Computed values

r2SCAN meta-GGA run on ULa₂O₃Te₂ (space group #129) finished: volume = 21.7 Å³ per atom
DFT (PBEsol) run on CsGe₄Nb₁₆Te₁₆ (space group #83) finished: volume = 28.3 Å³ per atom
HSE06+D3 run on ZnCd₄Te₅ (space group #160) finished: volume = 32.3 Å³ per atom
r2SCAN meta-GGA run on BeZn₄S₅ (space group #119) finished: volume = 18.5 Å³ per atom
r2SCAN+rVV10 run on Nb₂KrF₁₂ (space group #2) finished: volume = 15.2 Å³ per atom
HSEsol run on Sn₅ZnHg₆Cu₁₁BTe₂₄ (space group #1) finished: volume = 28.6 Å³ per atom
r2SCAN meta-GGA run on SrBaNa₄O₄ (space group #164) finished: volume = 15.9 Å³ per atom
r2SCAN meta-GGA run on PdZn₃Mg₃O₈ (space group #166) finished: volume = 10.2 Å³ per atom
r2SCAN meta-GGA run on ReTa₂ (space group #139) finished: volume = 16.8 Å³ per atom
r2SCAN meta-GGA run on Zr6Cu3P8 (space group P-6m2) finished: volume = 17.7 Å³ per atom
r2SCAN meta-GGA run on Nb4Fe5Ni2Si (space group C2/m) finished: volume = 13.3 Å³ per atom
r2SCAN meta-GGA run on Zn₃MgO₄ (space group #215) finished: volume = 11.8 Å³ per atom
HSE06 hybrid DFT run on Mg₂K₂AsP (space group #99) finished: volume = 25.9 Å³ per atom
r2SCAN meta-GGA run on Pb₂Zr₅B₈ (space group #164) finished: volume = 13.4 Å³ per atom
r2SCAN+U run on Ba7Ru8O32 (space group P1) finished: volume = 17.6 Å³ per atom
r2SCAN+U run on Mo₅O₁₂ (space group #167) finished: volume = 18.9 Å³ per atom